DFT results

* CdMnS2 [Cm], -1% biaxial strain in the (100) plane: PBEsol atomic volume 22.1 Å^3/atom